First-principles data

Within r2SCAN, CuMgSbSe3 [P21/m] is found to have a mean Bader basin volume (Cu) of 13.9 Å³, a mean Bader basin volume (Mg) of 6.5 Å³, a mean Bader basin volume (Sb) of 23.5 Å³ and a mean Bader basin volume (Se) of 31.9 Å³. Within r2SCAN, intermetallic ScZrCoRu [F-43m] is found to have a mean Bader basin volume (Sc) of 10.2 Å³, a mean Bader basin volume (Zr) of 13.9 Å³, a mean Bader basin volume (Co) of 17.7 Å³ and a mean Bader basin volume (Ru) of 23.9 Å³. the sodium bismuth indium sulfide Na<sub>4</sub>BiIn<sub>3</sub>S<sub>8</sub> [R-3m] was studied in r2SCAN, where its mean Bader basin volume (Na) equals 9.4 Å³, its mean Bader basin volume (Bi) equals 20.7 Å³, its mean Bader basin volume (In) equals 15.3 Å³ and its mean Bader basin volume (S) equals 30.5 Å³. SrYNi2P2 [P-3m1] was studied in r2SCAN, where its mean Bader basin volume (Sr) equals 18.2 Å³, its mean Bader basin volume (Y) equals 14.4 Å³, its mean Bader basin volume (Ni) equals 15.9 Å³ and its mean Bader basin volume (P) equals 22.6 Å³. Y2Pt3Si2 [Pbam] was studied in r2SCAN, where its mean Bader basin volume (Y) equals 14.0 Å³, its mean Bader basin volume (Pt) equals 23.3 Å³ and its mean Bader basin volume (Si) equals 12.9 Å³. Sr2MgAu [Amm2] was studied in r2SCAN, where its mean Bader basin volume (Sr) equals 25.2 Å³, its mean Bader basin volume (Mg) equals 32.0 Å³ and its mean Bader basin volume (Au) equals 52.5 Å³. Within r2SCAN, the calcium ruthenium niobium oxide Ca<sub>2</sub>RuNbO<sub>6</sub> [P2<sub>1</sub>/m] is found to have a mean Bader basin volume (Ca) of 11.4 Å³, a mean Bader basin volume (Ru) of 11.7 Å³, a mean Bader basin volume (Nb) of 8.8 Å³ and a mean Bader basin volume (O) of 12.4 Å³. Within r2SCAN+rVV10, zincalstibite (Zn<sub>2</sub>AlSb(OH)<sub>12</sub>) is found to have a mean Bader basin volume (Zn) of 9.4 Å³, a mean Bader basin volume (Al) of 3.2 Å³, a mean Bader basin volume (Sb) of 8.8 Å³, a mean Bader basin volume (O) of 15.4 Å³ and a mean Bader basin volume (H) of 1.8 Å³. Within r2SCAN, the lanthanum indium aluminum oxide La<sub>2</sub>InAlO<sub>6</sub> [P2<sub>1</sub>/c] is found to have a mean Bader basin volume (La) of 17.6 Å³, a mean Bader basin volume (In) of 10.8 Å³, a mean Bader basin volume (Al) of 3.2 Å³ and a mean Bader basin volume (O) of 12.6 Å³. the potassium yttrium actinium oxide K<sub>3</sub>YAc<sub>2</sub>O<sub>6</sub> [C2/m] was studied in r2SCAN, where its mean Bader basin volume (K) equals 20.1 Å³, its mean Bader basin volume (Y) equals 13.1 Å³, its mean Bader basin volume (Ac) equals 22.5 Å³ and its mean Bader basin volume (O) equals 17.7 Å³. C<sub>14</sub>H<sub>13</sub>BrHgI<sub>2</sub>N<sub>4</sub> [P-1] was studied in r2SCAN+rVV10, where its mean Bader basin volume (Hg) equals 26.0 Å³, its mean Bader basin volume (C) equals 10.2 Å³, its mean Bader basin volume (N) equals 12.3 Å³, its mean Bader basin volume (H) equals 6.6 Å³, its mean Bader basin volume (I) equals 52.9 Å³ and its mean Bader basin volume (Br) equals 35.4 Å³. As1 Ge1 K1 [P6<sub>3</sub>mc] was studied in r2SCAN+rVV10, where its mean Bader basin volume (K) equals 22.0 Å³, its mean Bader basin volume (Ge) equals 27.5 Å³ and its mean Bader basin volume (As) equals 30.8 Å³. the silver scandium sulfide AgScS<sub>2</sub> [R3m] was studied in r2SCAN, where its mean Bader basin volume (Ag) equals 19.2 Å³, its mean Bader basin volume (Sc) equals 10.0 Å³ and its mean Bader basin volume (S) equals 24.5 Å³. Within r2SCAN+rVV10, the barium magnesium zirconium sulfide Ba<sub>2</sub>MgZrS<sub>5</sub> [Cmc2<sub>1</sub>] is found to have a mean Bader basin volume (Ba) of 25.8 Å³, a mean Bader basin volume (Mg) of 6.2 Å³, a mean Bader basin volume (Zr) of 13.0 Å³ and a mean Bader basin volume (S) of 31.4 Å³. the lanthanum nickel phosphide LaNi<sub>4</sub>P<sub>12</sub> [Im-3] was studied in r2SCAN, where its mean Bader basin volume (La) equals 18.9 Å³, its mean Bader basin volume (Ni) equals 10.7 Å³ and its mean Bader basin volume (P) equals 15.5 Å³. intermetallic CaLaIn<sub>2</sub> [P4/mmm] was studied in r2SCAN, where its mean Bader basin volume (Ca) equals 15.4 Å³, its mean Bader basin volume (La) equals 26.6 Å³ and its mean Bader basin volume (In) equals 38.2 Å³. intermetallic Ti<sub>8</sub>NiCu<sub>3</sub> [P4/mmm] was studied in r2SCAN, where its mean Bader basin volume (Ti) equals 13.0 Å³, its mean Bader basin volume (Ni) equals 17.5 Å³ and its mean Bader basin volume (Cu) equals 18.1 Å³. intermetallic Pd<sub>3</sub>Zn<sub>2</sub> [P4/mmm] was studied in r2SCAN, where its mean Bader basin volume (Pd) equals 16.2 Å³ and its mean Bader basin volume (Zn) equals 11.0 Å³. Within r2SCAN+rVV10, Ga1 S3 Te4 Y8 [R-3m] is found to have a mean Bader basin volume (Y) of 16.5 Å³, a mean Bader basin volume (Ga) of 33.6 Å³, a mean Bader basin volume (Te) of 39.1 Å³ and a mean Bader basin volume (S) of 28.5 Å³. the calcium phosphide CaP<sub>2</sub> [P2<sub>1</sub>/c] was studied in r2SCAN, where its mean Bader basin volume (Ca) equals 14.0 Å³ and its mean Bader basin volume (P) equals 26.1 Å³. intermetallic LaIn<sub>7</sub> [Fm-3m] was studied in r2SCAN, where its mean Bader basin volume (La) equals 24.2 Å³ and its mean Bader basin volume (In) equals 27.5 Å³. Within r2SCAN, intermetallic HfPdPt<sub>6</sub> [P4/mmm] is found to have a mean Bader basin volume (Hf) of 11.1 Å³, a mean Bader basin volume (Pd) of 13.9 Å³ and a mean Bader basin volume (Pt) of 16.7 Å³. Within r2SCAN+rVV10, the europium iodide EuI<sub>2</sub> [Pnma] is found to have a mean Bader basin volume (Eu) of 22.5 Å³ and a mean Bader basin volume (I) of 49.1 Å³. As4 Cs1 F13 [I-4] was studied in r2SCAN, where its mean Bader basin volume (Cs) equals 35.6 Å³, its mean Bader basin volume (As) equals 15.1 Å³ and its mean Bader basin volume (F) equals 15.6 Å³. Within r2SCAN, intermetallic Y<sub>3</sub>Ni<sub>4</sub>Zn<sub>4</sub> [Immm] is found to have a mean Bader basin volume (Y) of 15.4 Å³, a mean Bader basin volume (Ni) of 18.4 Å³ and a mean Bader basin volume (Zn) of 16.3 Å³. intermetallic ZrCuIn [F-43m] was studied in r2SCAN, where its mean Bader basin volume (Zr) equals 16.3 Å³, its mean Bader basin volume (Cu) equals 18.9 Å³ and its mean Bader basin volume (In) equals 24.4 Å³. Within r2SCAN, the scandium zirconium manganese telluride Sc<sub>3</sub>Zr<sub>3</sub>MnTe<sub>2</sub> [P-62m] is found to have a mean Bader basin volume (Sc) of 13.6 Å³, a mean Bader basin volume (Zr) of 21.0 Å³, a mean Bader basin volume (Mn) of 26.5 Å³ and a mean Bader basin volume (Te) of 35.2 Å³. Within r2SCAN+U, the sodium calcium neptunium oxide Na<sub>2</sub>CaNpO<sub>4</sub> [P2/m] is found to have a mean Bader basin volume (Na) of 8.6 Å³, a mean Bader basin volume (Ca) of 11.7 Å³, a mean Bader basin volume (Np) of 16.8 Å³ and a mean Bader basin volume (O) of 16.9 Å³. RbUO3 [Pm-3m] was studied in r2SCAN+U, where its mean Bader basin volume (Rb) equals 22.2 Å³, its mean Bader basin volume (U) equals 15.3 Å³ and its mean Bader basin volume (O) equals 14.7 Å³. Within r2SCAN+U, Al1 Cu2 O7 Sr2 Y1 [Ima2] is found to have a mean Bader basin volume (Sr) of 16.4 Å³, a mean Bader basin volume (Y) of 11.9 Å³, a mean Bader basin volume (Cu) of 9.7 Å³, a mean Bader basin volume (Al) of 3.7 Å³ and a mean Bader basin volume (O) of 14.0 Å³. Within r2SCAN, intermetallic TaNb<sub>2</sub>Ru [P4/mmm] is found to have a mean Bader basin volume (Ta) of 17.7 Å³, a mean Bader basin volume (Nb) of 15.2 Å³ and a mean Bader basin volume (Ru) of 19.4 Å³. CrTa4S8 [P63/mmc] was studied in r2SCAN, where its mean Bader basin volume (Cr) equals 9.9 Å³, its mean Bader basin volume (Ta) equals 13.1 Å³ and its mean Bader basin volume (S) equals 21.3 Å³.